{"formula": "AuAg7InBi", "sg": "Pm", "xc": "vdW-DF-C09", "formation energy per atom [eV atom⁻¹]": 0.1}
{"formula": "TiTaMo2", "sg": "Imm2", "case": "+2% biaxial strain in the (100) plane", "xc": "SevenNet-0 (machine-learned potential)", "E_strain [meV atom⁻¹]": 7.174, "average in-plane stress (tensile positive) [GPa]": 3.472}